Relaxed structures from a DFT study of P on As's site at the Ga core of the 90° Shockley partial in GaAs (F-43m)

They can include metastable forms and reference structures, such as a clean host or a free molecule. Learned potentials proposed many of the starting structures, and made any amorphous part.

The defect in the dipole's cell (As287Ga288P), relaxed in r2SCAN:
576
Lattice="19.6274 -19.6999 0.0151 21.968 19.6999 -0.0305 0 0 16.0337" pbc="T T T"
As 15.68 -13.527 0.011
As 22.625 -13.539 0.005
Ga 18.003 -12.706 0.011
As 10.98 -10.245 0.022
As 17.97 -10.246 0.008
Ga 20.29 -9.432 0.006
As 20.325 -6.973 0.006
As 27.2 -6.991 0
Ga 22.642 -6.152 0.003
Ga 29.503 -6.202 0.019
Ga 8.593 -6.106 0.016
Ga 15.704 -6.136 0.001
As 22.764 -3.691 0.001
As 29.56 -3.743 0.013
As 8.5 -3.649 0.013
Ga 3.808 -2.861 0.014
Ga 18.191 -2.866 0.001
Ga 25.083 -2.861 -0.006
As 18.533 -0.422 0
Ga 1.103 0.418 0.02
As 35.444 2.831 0.004
As 21.14 2.873 -0.004
Ga 23.47 3.711 -0.006
Ga 37.757 3.715 -0.012
Ga 16.634 3.75 -0.002
As 30.601 6.111 0.031
As 16.708 6.186 0.005
As 23.58 6.166 -0.002
Ga 19.001 6.991 -0.002
Ga 25.91 6.981 0.002
Ga 32.938 6.966 0
As 12.131 9.41 -0.013
As 19.021 9.438 0.003
As 25.946 9.442 -0.001
Ga 14.427 10.204 0.026
Ga 21.317 10.267 -0.006
Ga 28.271 10.268 0.011
As 21.278 12.722 -0.009
As 28.245 12.732 -0.006
Ga 16.685 13.464 -0.009
Ga 23.581 13.547 -0.012
As 23.471 16.002 -0.022
Ga 18.846 16.801 -0.02
As 3.444 -0.412 0.076
Ga 7.904 0.403 0.053
Ga 30.585 3.625 0.086
As 14.401 12.643 0.069
Ga 31.869 -3.015 0.216
Ga 13.885 0.618 0.268
As 32.425 -0.625 0.724
Ga 11.639 0.609 1.297
As 34.721 -0.614 1.742
As 12.239 -3.562 1.85
Ga 12.178 -6.043 1.942
As 28.789 -0.473 1.949
Ga 24.325 0.429 1.933
As 10.966 2.93 1.895
Ga 8.703 7.01 1.945
As 16.985 -16.812 2.01
Ga 19.293 -15.982 2.013
As 19.172 -13.531 2.012
As 26.046 -13.508 1.988
Ga 14.473 -12.739 2.017
Ga 21.479 -12.714 2.009
As 14.467 -10.257 2.01
As 21.441 -10.259 2.007
As 28.305 -10.258 1.989
Ga 30.614 -9.51 2.002
Ga 9.816 -9.38 2.03
Ga 16.803 -9.429 2.015
Ga 23.744 -9.438 2.004
As 30.604 -7.081 2.008
As 16.841 -6.961 2.019
As 23.77 -6.984 2.004
As 9.827 -6.888 2.016
Ga 26.073 -6.174 2.001
Ga 19.178 -6.15 2.012
As 5.022 -3.665 2.026
As 19.306 -3.69 2.017
As 26.165 -3.716 1.998
Ga 35.103 -3.034 2.009
Ga 21.643 -2.857 2.002
Ga 28.469 -2.931 2.013
Ga 14.684 -2.805 1.978
As 21.971 -0.408 1.985
Ga 17.499 0.413 2.031
Ga 39.27 0.434 1.971
As 4.238 2.873 1.998
As 17.712 2.87 2.003
As 24.635 2.877 1.988
Ga 34.155 3.58 2.01
Ga 20.015 3.7 2.003
Ga 27.007 3.675 1.998
Ga 6.492 3.752 1.952
Ga 13.208 3.819 1.968
As 27.087 6.144 2.001
As 34.101 6.081 1.996
As 13.268 6.237 2.001
As 20.126 6.155 2.003
Ga 15.572 6.983 2.01
Ga 22.433 6.99 2.003
Ga 29.435 6.951 2.041
As 15.579 9.419 2.026
As 22.47 9.448 2.001
As 29.462 9.438 2.015
Ga 17.868 10.241 2.008
Ga 24.784 10.276 2.002
As 17.829 12.689 2.007
As 24.759 12.736 1.996
Ga 20.113 13.526 1.996
Ga 27.077 13.575 2.002
As 20.002 15.979 1.984
Ga 22.282 16.819 1.98
As 21.955 19.276 1.985
Ga 32.888 -6.303 2.115
Ga 7.343 -2.786 2.062
As 15.209 -0.396 2.059
Ga 4.646 0.425 2.064
As 31.708 2.776 2.139
As 32.852 -3.871 2.24
As 7.029 -0.334 2.199
Ga 31.032 0.401 2.454
As 11.752 -0.358 3.629
Ga 11.19 -2.746 3.912
As 38.073 -0.426 3.914
Ga 27.644 0.409 3.904
Ga 35.69 0.419 3.88
Ga 9.855 3.8 3.925
As 9.845 6.232 3.942
As 20.441 -16.821 4.018
Ga 22.733 -15.993 4.022
As 15.678 -13.539 4.015
As 22.619 -13.543 4.015
Ga 18.002 -12.716 4.015
Ga 24.911 -12.724 4.008
As 10.98 -10.254 4.027
As 17.973 -10.257 4.013
As 24.866 -10.277 4.008
Ga 27.16 -9.479 3.998
Ga 13.305 -9.381 4.005
Ga 20.293 -9.44 4.012
As 20.329 -6.982 4.01
As 27.157 -7.045 4.006
As 13.323 -6.893 3.983
Ga 29.466 -6.334 4.012
Ga 22.642 -6.157 4.007
Ga 15.681 -6.104 4.021
Ga 8.672 -5.994 4.027
As 29.459 -3.918 4.002
As 36.234 -3.766 4.032
As 22.761 -3.699 4.003
As 15.778 -3.639 4.03
As 8.697 -3.487 4.031
Ga 3.782 -2.874 4.019
Ga 25.074 -2.874 3.999
Ga 18.161 -2.846 4.018
As 3.44 -0.419 4.017
As 25.346 -0.42 3.974
Ga 1.124 0.423 3.995
Ga 14.05 0.397 4.046
Ga 20.871 0.423 4.023
As 28.147 2.833 4.025
As 14.282 2.87 3.957
As 21.151 2.874 4.004
As 35.418 2.862 3.997
As 7.571 3 3.99
Ga 16.576 3.684 4.002
Ga 23.483 3.706 3.996
Ga 37.758 3.704 3.978
As 16.679 6.139 4.012
As 23.594 6.168 4.001
Ga 12.135 7.016 4.003
Ga 18.978 6.962 4.006
Ga 25.924 6.993 4.002
Ga 32.94 6.953 4.009
As 12.127 9.443 4.01
As 19.009 9.414 4.007
As 25.968 9.462 4.001
Ga 14.436 10.193 4.038
Ga 21.305 10.253 4.005
Ga 28.299 10.308 4.01
As 21.269 12.708 4
As 28.305 12.791 4
Ga 16.685 13.482 4.019
Ga 23.57 13.536 3.997
As 23.453 15.99 3.987
Ga 18.848 16.821 3.981
As 18.522 -0.403 4.076
Ga 30.568 3.617 4.133
As 30.595 6.104 4.073
As 14.42 12.623 4.079
Ga 31.667 -3.042 4.243
Ga 8.067 0.611 4.286
As 31.153 -0.637 4.771
Ga 10.306 0.599 5.325
As 28.849 -0.621 5.763
As 34.774 -0.477 5.927
Ga 39.248 0.423 5.929
As 10.936 2.922 5.907
As 16.963 -16.821 6.018
Ga 19.278 -15.994 6.024
As 19.162 -13.539 6.023
As 26.044 -13.505 6.027
Ga 14.509 -12.696 6.019
Ga 21.472 -12.723 6.022
As 21.432 -10.267 6.019
As 28.307 -10.261 6.002
As 14.485 -10.229 6.006
Ga 30.608 -9.485 6.03
Ga 9.816 -9.385 6.031
Ga 16.817 -9.42 6.015
Ga 23.735 -9.449 6.013
As 30.601 -7.054 6.039
As 16.855 -6.96 6.01
As 23.756 -6.997 6.015
As 9.826 -6.893 6.03
Ga 26.059 -6.203 6.011
Ga 19.189 -6.15 6.013
Ga 12.174 -6.047 6.007
As 26.126 -3.756 6.011
As 4.997 -3.695 6.016
As 19.317 -3.694 6.009
As 12.228 -3.56 6.005
Ga 28.424 -3.026 5.987
Ga 21.653 -2.863 6.009
Ga 35.076 -2.942 6.018
Ga 7.304 -2.806 6.015
As 21.987 -0.416 6.018
Ga 24.304 0.441 5.998
As 4.234 2.878 6.015
As 17.69 2.867 6.014
As 24.618 2.886 6.009
Ga 13.227 3.712 5.971
Ga 20.008 3.689 6.006
Ga 26.974 3.703 6.002
Ga 34.235 3.696 6.038
Ga 6.499 3.755 6.029
As 20.12 6.148 6.01
As 13.254 6.162 5.991
As 27.076 6.164 6.014
As 34.154 6.159 6.011
Ga 8.709 7 5.964
Ga 15.551 6.957 6.018
Ga 22.431 6.978 6.005
Ga 29.419 6.979 6.049
As 15.572 9.4 6.039
As 22.467 9.437 6.007
As 29.456 9.456 6.023
Ga 17.866 10.221 6.012
Ga 24.781 10.261 6.005
As 17.837 12.667 6.011
As 24.749 12.72 6
Ga 20.114 13.531 6.002
Ga 27.065 13.552 5.998
As 20.003 15.989 5.99
Ga 22.285 16.829 5.99
As 21.972 19.289 5.965
Ga 32.896 -6.291 6.093
Ga 14.639 -2.777 6.057
As 6.747 -0.397 6.093
Ga 4.467 0.416 6.055
Ga 17.321 0.421 6.072
As 32.865 -3.857 6.173
As 14.927 -0.328 6.198
As 31.908 2.829 6.152
Ga 32.548 0.446 6.46
As 10.194 -0.386 7.635
Ga 10.813 -2.771 7.912
As 25.506 -0.418 7.939
Ga 27.898 0.421 7.899
Ga 35.927 0.394 7.882
Ga 9.869 3.768 7.928
As 20.44 -16.822 8.032
Ga 22.737 -15.995 8.036
As 15.68 -13.527 8.027
As 22.625 -13.539 8.027
Ga 18.003 -12.706 8.029
Ga 24.911 -12.691 8.024
As 10.98 -10.245 8.038
As 17.97 -10.246 8.025
As 24.88 -10.244 8.021
Ga 13.314 -9.41 8.015
Ga 20.29 -9.432 8.023
Ga 27.181 -9.439 8.006
As 20.325 -6.973 8.023
As 27.2 -6.99 8.017
As 13.355 -6.937 7.99
Ga 22.642 -6.152 8.019
Ga 29.503 -6.202 8.036
Ga 8.593 -6.107 8.036
Ga 15.704 -6.135 8.017
As 36.225 -3.794 8.005
As 15.831 -3.68 8.012
As 22.764 -3.691 8.018
As 29.56 -3.743 8.03
As 8.5 -3.65 8.037
Ga 3.808 -2.861 8.032
Ga 18.191 -2.865 8.017
Ga 25.083 -2.861 8.01
As 18.531 -0.421 8.018
As 38.222 -0.434 7.965
Ga 1.103 0.418 8.039
Ga 20.852 0.423 8.001
As 35.444 2.831 8.021
As 7.626 2.881 8.019
As 21.139 2.873 8.013
As 28.184 2.861 7.983
As 14.348 3.002 8.013
Ga 23.47 3.711 8.011
Ga 37.757 3.715 8.005
Ga 16.632 3.751 8.019
As 30.601 6.111 8.048
As 9.838 6.203 7.963
As 16.707 6.186 8.023
As 23.58 6.166 8.015
Ga 12.135 6.977 7.993
Ga 19.001 6.991 8.015
Ga 25.91 6.981 8.019
Ga 32.938 6.966 8.017
As 12.131 9.409 8.004
As 19.021 9.438 8.02
As 25.946 9.442 8.016
Ga 14.427 10.203 8.043
Ga 21.317 10.267 8.011
Ga 28.271 10.268 8.028
As 21.278 12.722 8.008
As 28.245 12.732 8.011
Ga 16.685 13.464 8.008
Ga 23.581 13.547 8.005
As 23.471 16.002 7.996
Ga 18.846 16.801 7.997
As 3.443 -0.411 8.095
Ga 7.905 0.402 8.073
Ga 30.585 3.626 8.102
As 14.401 12.643 8.085
Ga 31.87 -3.015 8.232
Ga 13.882 0.62 8.288
As 32.426 -0.625 8.741
Ga 11.636 0.61 9.319
As 34.721 -0.614 9.759
As 12.241 -3.563 9.869
Ga 24.326 0.429 9.95
As 10.951 2.928 9.922
As 16.981 -16.813 10.028
Ga 19.287 -15.982 10.032
As 19.17 -13.53 10.03
As 26.051 -13.522 10.015
Ga 14.472 -12.739 10.033
Ga 21.477 -12.713 10.028
As 14.466 -10.257 10.026
As 21.44 -10.258 10.024
As 28.304 -10.258 10.006
Ga 30.613 -9.511 10.018
Ga 9.816 -9.381 10.047
Ga 16.802 -9.429 10.031
Ga 23.742 -9.434 10.024
As 30.604 -7.082 10.025
As 16.841 -6.961 10.036
As 23.769 -6.981 10.022
As 9.828 -6.89 10.033
Ga 26.073 -6.174 10.018
Ga 19.178 -6.15 10.029
Ga 12.179 -6.044 9.96
As 5.026 -3.66 10.045
As 19.306 -3.689 10.033
As 26.166 -3.716 10.015
Ga 35.103 -3.034 10.025
Ga 21.643 -2.856 10.019
Ga 28.469 -2.931 10.03
Ga 14.684 -2.806 9.996
As 28.789 -0.472 9.966
As 21.972 -0.408 10.001
Ga 17.497 0.413 10.049
Ga 39.268 0.434 9.988
As 4.255 2.875 10.028
As 17.713 2.87 10.021
As 24.635 2.877 10.004
Ga 34.155 3.58 10.026
Ga 6.525 3.731 10.04
Ga 20.016 3.7 10.02
Ga 27.007 3.675 10.015
Ga 13.196 3.817 9.993
As 27.087 6.144 10.018
As 34.1 6.08 10.012
As 13.265 6.235 10.018
As 20.126 6.155 10.02
Ga 8.701 7.011 9.963
Ga 15.57 6.982 10.028
Ga 22.433 6.991 10.02
As 15.577 9.418 10.043
As 22.471 9.449 10.018
As 29.462 9.438 10.032
Ga 17.867 10.24 10.025
Ga 24.785 10.277 10.018
As 17.828 12.688 10.024
As 24.761 12.738 10.013
Ga 20.113 13.525 10.013
Ga 27.079 13.578 10.018
As 20.001 15.979 10.001
Ga 22.281 16.819 9.998
As 21.953 19.275 10.002
Ga 32.888 -6.304 10.132
Ga 7.347 -2.776 10.088
As 15.206 -0.396 10.079
Ga 4.644 0.426 10.083
Ga 29.435 6.951 10.058
As 7.029 -0.319 10.224
As 31.707 2.777 10.155
As 32.852 -3.872 10.256
Ga 31.033 0.401 10.471
As 11.745 -0.357 11.651
Ga 11.192 -2.746 11.93
As 38.071 -0.427 11.931
Ga 27.644 0.409 11.92
Ga 35.689 0.419 11.897
Ga 9.803 3.788 11.944
As 20.437 -16.822 12.035
Ga 22.73 -15.995 12.039
As 15.676 -13.539 12.032
As 22.62 -13.544 12.031
Ga 18 -12.715 12.032
Ga 24.912 -12.722 12.024
As 10.981 -10.255 12.044
As 17.972 -10.256 12.03
As 24.865 -10.276 12.025
Ga 27.159 -9.478 12.015
Ga 13.305 -9.382 12.022
Ga 20.291 -9.439 12.028
As 20.328 -6.981 12.027
As 27.157 -7.044 12.022
As 13.324 -6.893 12
Ga 29.466 -6.334 12.028
Ga 22.641 -6.153 12.024
Ga 15.682 -6.105 12.038
Ga 8.673 -5.995 12.044
As 29.459 -3.918 12.018
As 36.233 -3.768 12.049
As 22.76 -3.697 12.02
As 15.779 -3.639 12.046
As 8.701 -3.488 12.048
Ga 3.781 -2.873 12.036
Ga 25.074 -2.873 12.015
Ga 18.161 -2.846 12.034
As 3.437 -0.42 12.034
As 25.346 -0.419 11.99
Ga 1.122 0.423 12.011
Ga 20.871 0.423 12.039
As 28.148 2.833 12.042
As 14.28 2.87 11.975
As 21.153 2.874 12.02
As 35.415 2.862 12.013
P 7.585 3.01 12.012
Ga 16.576 3.683 12.019
Ga 23.484 3.706 12.013
Ga 37.754 3.704 11.995
As 16.678 6.138 12.029
As 9.835 6.223 11.958
As 23.594 6.168 12.018
Ga 12.128 7.007 12.02
Ga 18.978 6.961 12.023
Ga 25.924 6.993 12.019
Ga 32.94 6.952 12.026
As 12.123 9.436 12.026
As 19.009 9.414 12.024
As 25.969 9.463 12.018
Ga 21.305 10.252 12.022
Ga 28.299 10.308 12.027
As 21.269 12.708 12.017
As 28.305 12.792 12.017
Ga 16.684 13.48 12.036
Ga 23.57 13.535 12.014
As 23.452 15.989 12.004
Ga 18.847 16.82 11.997
As 18.523 -0.404 12.092
Ga 14.046 0.397 12.065
Ga 30.568 3.617 12.15
As 30.595 6.104 12.09
Ga 14.432 10.189 12.055
As 14.418 12.62 12.096
Ga 31.668 -3.043 12.26
Ga 8.055 0.684 12.297
As 31.154 -0.637 12.788
Ga 10.295 0.615 13.337
As 28.848 -0.621 13.78
As 34.774 -0.478 13.945
Ga 39.247 0.422 13.945
As 10.927 2.933 13.917
As 16.959 -16.822 14.034
Ga 19.272 -15.994 14.038
As 19.161 -13.539 14.039
As 26.049 -13.519 14.033
Ga 14.509 -12.697 14.036
Ga 21.47 -12.722 14.036
As 21.431 -10.266 14.035
As 28.307 -10.26 14.019
As 14.485 -10.229 14.023
Ga 30.608 -9.486 14.047
Ga 9.817 -9.386 14.048
Ga 16.817 -9.42 14.032
Ga 23.733 -9.445 14.028
As 16.855 -6.961 14.027
As 23.755 -6.994 14.031
As 9.827 -6.895 14.046
Ga 26.059 -6.203 14.028
Ga 19.189 -6.15 14.03
Ga 12.175 -6.047 14.024
As 26.126 -3.756 14.028
As 5.001 -3.689 14.031
As 19.317 -3.694 14.026
As 12.229 -3.561 14.022
Ga 28.424 -3.026 14.003
Ga 21.653 -2.862 14.026
Ga 35.076 -2.943 14.036
Ga 7.307 -2.793 14.023
As 21.987 -0.415 14.035
Ga 24.305 0.441 14.015
As 4.249 2.879 14.019
As 17.692 2.866 14.028
As 24.619 2.886 14.026
Ga 6.528 3.736 13.981
Ga 13.221 3.717 13.983
Ga 20.01 3.689 14.021
Ga 26.974 3.703 14.019
As 20.121 6.148 14.026
As 13.254 6.164 14.008
As 27.076 6.165 14.031
As 34.154 6.159 14.029
Ga 8.707 7.002 13.978
Ga 15.552 6.958 14.034
Ga 22.432 6.979 14.021
As 22.468 9.438 14.024
As 29.456 9.456 14.04
Ga 17.865 10.221 14.028
Ga 24.782 10.263 14.022
As 17.836 12.667 14.027
As 24.751 12.722 14.016
Ga 20.113 13.531 14.019
Ga 27.067 13.556 14.014
As 20.002 15.989 14.006
Ga 22.284 16.828 14.007
As 21.971 19.288 13.982
As 30.601 -7.055 14.056
Ga 32.896 -6.292 14.11
Ga 14.641 -2.778 14.073
As 6.751 -0.38 14.095
Ga 4.466 0.416 14.069
Ga 17.323 0.421 14.088
Ga 34.234 3.696 14.055
Ga 29.419 6.979 14.066
As 15.572 9.4 14.055
As 32.864 -3.857 14.19
As 14.929 -0.329 14.213
As 31.907 2.829 14.169
Ga 32.548 0.446 14.478
As 10.193 -0.382 15.645
Ga 10.813 -2.768 15.926
Ga 27.897 0.421 15.916
Ga 35.927 0.394 15.9
Ga 9.87 3.772 15.944
As 20.44 -16.822 16.04
Ga 22.736 -15.995 16.036
Ga 24.91 -12.691 16.027
As 24.88 -10.244 16.03
Ga 13.315 -9.41 16.032
Ga 27.181 -9.439 16.022
As 13.355 -6.938 16.007
As 36.225 -3.793 16.022
As 15.832 -3.68 16.029
As 25.506 -0.419 15.956
As 38.222 -0.434 15.983
Ga 20.853 0.423 16.018
As 7.627 2.881 15.998
As 28.184 2.861 16.001
As 14.351 3.001 16.02
As 9.838 6.206 15.978
Ga 12.136 6.979 16.01
